Simulation summary

one Ir atom on defect-free freestanding single-layer GaS by HSE06+rVV10 on r2SCAN+rVV10 geometries (remark: not checked against measurements) → out-of-plane migration barrier through the layer, starting at the deepest site 2.76 eV
one Bi atom on substrate-free monolayer 1H-MoS2 with one vacant Mo site by HSE06+rVV10 on r2SCAN+rVV10 geometries (remark: not checked against measurements; assumes that the spin changes freely; leaving the opening costs more) → out-of-plane migration barrier through the layer, starting at the deepest site 2.08 eV
isolated Al atom on substrate-free single-layer h-BN with a 21.8° misorientation tilt boundary of pentagons and heptagons having homonuclear N-N bonds by RPBE on r2SCAN+rVV10 geometries (remark: not checked against measurements; the highest hop lies on one face, not in the crossing) → out-of-plane migration barrier through the layer, starting at the deepest site 2.43 eV
one Li atom on substrate-free monolayer 1H-TaS2 with one vacant Ta site by r2SCAN+rVV10 on rev-vdW-DF2 geometries (remark: not checked against measurements; noisy, as this method makes the sheet falsely magnetic) → out-of-plane migration barrier through the layer, starting at the deepest site 0.57 eV